Computed values

Crystal, Space group, Theory, Mean density of states in a window of roughly ±0.2 eV centred on EF [states/eV per atom], Spin polarisation in the vicinity of the Fermi level [%], Largest single-site spin moment (m_max) [μB]
TiAlGe, P-62m, rSCAN, 0.455, 9.68, 0.459